[r²SCAN+rVV10] Fe₃CoNi₁₂ [P4/mmm, No. 123] (remark: doubtful: it includes the strain energy of another functional's geometry): formation enthalpy = -0.09 eV atom⁻¹
[HLE16] thortveitite-type cobalt pyroarsenate, (110) face, 9.9-Å-thick slab: net magnetization = 0.55 μ_B/atom
[r2SCAN] Sc5ZrIn4 [P4/mmm], (101) surface, 9.7 Å film: computed Eg = 0.00 eV
[PET-MAD-S 1.6 (machine-learned potential)] Ti3Cu2Ga [P4/mmm]: mean atomic volume = 14.4 Å^3/atom
[r2SCAN] Ba2ZrTiO6 [P4mm], Sb substituting for Ti, 1 in 4: total magnetic moment per cell = 1 Bohr magnetons, highest spin magnetic moment among all atomic sites = 0.525 Bohr magnetons
[optB88-vdW] YTi2Rh2 [I4/mmm], neutral H interstitial, 25-atom cell, from the pure elements (remark: doubtful: it includes the strain energy of another functional's geometry): energy of formation = -0.08 eV
[PBEsol] AgZn2GaTe4 [Pm]: VRH shear modulus G = 17.56 GPa, aggregate Young's modulus Y (VRH) = 46.89 GPa, frequency of the highest optical mode at Γ in the computed cell = 214.3 1/cm, νH = 0.335, polycrystalline P-wave velocity = 3.480 km s⁻¹, transverse wave speed cT in a polycrystalline solid = 1.734 km s⁻¹
[LDA] ScAl₂Si₂ [P3̄m1, No. 164]: near-Fermi-level density of states (DOS, window half-width ≈ 0.4 eV) = 0.345 states/eV per atom
[WC] Nb2O5 [C2/m], Pt substituting for Nb, 1 in 8 (remark: doubtful): computed widest band gap in the vicinity of the Fermi level = 0.810 eV; vs measured: undoped Nb2O5 (orthorhombic, Pbam): band gap 3.5 eV
[PBEsol] TaSiP, film, in (100) orientation,, thickness ≈ 8 Å, indices referred to the ordered cell, V substituted for the outermost Ta: near-Fermi-level density of states (DOS, window half-width ≈ 0.2 eV) = 0.519 states/eV per atom, spin polarization near the Fermi level = -8.51 %, highest spin magnetic moment among all atomic sites = 0.398 Bohr magnetons
[rev-vdW-DF2] Pd₇SnGe₂ [I4/mmm, No. 139], (100) face, 6.0-Å-thick slab: work function = 4.77 eV
[HSE06] CrNi3Mo4B4 [Aem2]: near-Fermi-level density of states (DOS, window half-width ≈ 0.4 eV) = 0.437 states/eV per atom
[r2SCAN] Sn4SO2Se3Te2 [Pm] (remark: doubtful: it includes the strain energy of another functional's geometry): formation enthalpy = -0.51 eV atom⁻¹
[LDA] Cs2Hg3I8 [Cm], neutral I vacancy (site 2 of 5), 26-atom cell: total magnetic moment per cell = 0.942 Bohr magnetons, highest spin magnetic moment among all atomic sites = 0.230 Bohr magnetons
[PBEsol] TiTaMn [I4mm]: near-Fermi-level density of states (DOS, window half-width ≈ 0.2 eV) = 0.961 states/eV per atom, Fermi velocity averaged over the Fermi surface = 3.242 10⁵ m/s, VRH shear modulus G = 76.70 GPa, aggregate Young's modulus Y (VRH) = 203.4 GPa, elastic stiffness c11 = 372.1 GPa, elastic stiffness c12 = 95.75 GPa
[HSE06] Hf₂VCN₂ [P3m1, No. 156], (112̄0) face, 7.9-Å-thick slab: computed Eg = 0.00 eV
[r2SCAN] chalcopyrite silver indium telluride, Sc replacing Ag (Sc_Ag), substitution level 1/8: a = 6.548 Å, lattice constant c = 12.99 Å, doped-site bond distance d_avg, averaged over the 4 nearest neighbours = 2.800 Å, ΔV/V (per-atom volumes) = 2.046 %
[r2SCAN] Pd₂AuCu₉ [P4/mmm, No. 123], Cd replacing Cu (Cd_Cu) (site 2 of 4), substitution level 1/36: a = 3.717 Å, lattice constant c = 11.07 Å, doped-site bond distance d_avg, averaged over the 12 nearest neighbours = 2.685 Å, ΔV/V (per-atom volumes) = 1.288 %
[HSE06] ScAuAgGa, (110) film, about 9 Å thick, with Cu for the outermost Ag: computed Eg = 0.00 eV
[HSE06] CdZn₂S₂Te [P3m1, No. 156], (112̄0) face, 6.1-Å-thick slab: ⟨dNN⟩ = 2.384 Å, slab thickness between the outermost nuclei = 4.749 Å, smallest interatomic separation = 2.266 Å
[revTPSS] Na₂AgAsS₄ [Pmn2₁, No. 31] (remark: doubtful): k (589 nm) = 0.092
[HSE06] ZrRu2Si2, (100) film, about 8 Å thick (on the ordered crystal's own axes), with Pd for the outermost Ru (remark: doubtful): work function = 4.70 eV
[r2SCAN] FeRhPdZn [F4̄3m, No. 216]: net magnetization = 1.04 μ_B/atom
[PBEsol] Pt₂CuZn [R3̄m, No. 166] (remark: doubtful: it relaxed to a cell whose proportions differ from the given one's by over 8%): near-Fermi-level density of states (DOS, window half-width ≈ 0.4 eV) = 0.474 states/eV per atom